compound, theory, remark, "E_form (ref. SiH₄(g), HI(g), H₂(g)) [eV]"
SiI adsorbed on C49 TiSi₂(021) with Si termination (a < c < b setting), rev-vdW-DF2, this method missed its lab check, -1.62